Zn2LuSbO6 [C2/m]; PBE0; theoretical smallest direct gap: 4.238 eV; median energy of the optical transitions: 11.59 eV